Simulation summary

## CaLaMgAg in F-43m
DFT-r2SCAN results
DOS(E$_{F}$): 0.64 per eV per atom

## Al$_{3}$CuNi$_{2}$Sc$_{3}$ in P$\bar{6}$2m
DFT-r2SCAN results
DOS(E$_{F}$): 0.58 per eV per atom